Calculated properties

hexagonal gallium nitride, B dopant on a Ga site adjacent to a N vacancy defect, charge state +3 / r²SCAN / ⟨q_Bader⟩ over 3 N atoms at 2.0 Å from the defect centre -1.82 e / Bader charge of one Ga atom 2.9 Å from the defect center 1.64 e / ⟨q_Bader⟩ over 2 Ga atoms at 3.0 Å from the defect centre 1.50 e / Bader charge of one Ga atom 3.1 Å from the defect center 1.52 e / ⟨q_Bader⟩ over 4 Ga atoms at 3.2 Å from the defect centre 1.63 e / Bader charge of one N atom 3.4 Å from the defect center -1.58 e
pristine TiN (100) facet, N atom (bonded to 2 C and Hf, and to Ti of the surface; N-C 1.46 to 1.47 Å, N-Hf 2.29 Å, N-surface Ti 2.28 Å; one of 2 alike) of intact adsorbed HfCp(NMe2)3, coverage = 0.86/nm2 / r2SCAN on r2SCAN+rVV10 geometries (remark: the hole is probably overscreened in this small cell) / Bader charge on core-ionised N, counting the hole's positive charge -1.21 e / number of electrons gained by the adsorbate on core-hole formation from Bader analysis, which overestimates the charge transfer 0.63
β-silicon nitride, C dopant on a N site adjacent to a Mg dopant on a Si site, defect charge -1, at the N position coordinated by 3 silicon atoms at 1.73 Å / r²SCAN / net Bader charge of one nitrogen atom located 2.2 Å from the center of the defect, for the lower-valued of 2 kinds of site there -2.28 e / Bader charge of one N atom 2.2 Å from the defect center (higher value of the 2 types at that distance) -1.92 e / ⟨q_Bader⟩ over 2 Si atoms at 2.3 Å from the defect centre 3.00 e / Bader charge of one N atom 2.4 Å from the defect center -2.29 e / Bader charge of one Si atom 2.7 Å from the defect center 3.05 e / Bader charge of one N atom 2.7 Å from the defect center -2.29 e
amorphous SiO₂ bearing 4.1 OH groups per square nanometer, N atom (in C2H7NSi; bonded to 2 C and Si) of the adsorbed product of the step O-H* + O-SiH(NMe2)2* → (O)2SiH(NMe2)* + HNMe2 (earlier: SiH(NMe2)3 binds at O-H and loses NMe2 as HNMe2), coverage = 0.69/nm2 / r2SCAN on r2SCAN+rVV10 geometries (remark: one small patch, and a learned potential made the glass; the surface is metastable, as it has a lower form; the product may have lower forms) / Q_Bader of N (ground state) -1.59 e / Bader charge on core-ionised N, counting the hole's positive charge -1.34 e / number of electrons gained by the adsorbate on core-hole formation from Bader analysis, which overestimates the charge transfer 0.12
monoclinic HfO2 (space group P21/c), Sn on Hf's site next to interstitial N, charge -1, on the O site with 3 Hf at 2.04 to 2.14 Å, atom: N with 1 O at 1.45 Å, 1 Sn at 2.06 Å and 2 Hf at 2.12 to 2.22 Å, part of the defect / r²SCAN / QTAIM atomic charge of N in the ground state -0.89 e
4H-silicon carbide (space group P6₃mc), N interstitial defect adjacent to a N interstitial defect, 4H polytype, charge 0, on the C site with 4 Si at 1.89 Å, atom: N with 2 C at 1.46 to 1.53 Å and 1 Si at 1.65 Å, part of the defect / r²SCAN / QTAIM atomic charge of N in the ground state -1.54 e
AlN(10-10) with 1 ML of NH₂ on Al and 1 ML of H on N (1 ML = one per top-layer atom of that element), surface N atom (bonded to 3 Al, and to Al of the adsorbate; 1.6 Å below the adsorbate-free surface's top heavy atom) beside the adsorbed product of the step N-H* + N-AlEt2* → (N)2AlEt* + C2H6 (earlier: AlEt3 monomer binds at N-H and loses Et as C2H6), coverage = 1.08/nm2 / r2SCAN on r2SCAN+rVV10 geometries (remark: the product may have lower forms) / Q_Bader of N (ground state) -2.39 e / Bader charge on core-ionised N, counting the hole's positive charge -1.77 e
Ru(0001), with a quarter layer of O in hcp hollows (2×2), N atom (bonded to H and 2 C) of intact adsorbed imidazole, coverage 0.99 per nm² / r2SCAN on r2SCAN+rVV10 geometries (remark: the hole is probably overscreened in this small cell) / Bader charge on core-ionised N, counting the hole's positive charge -1.26 e / number of electrons gained by the adsorbate on core-hole formation from Bader analysis, which overestimates the charge transfer 0.60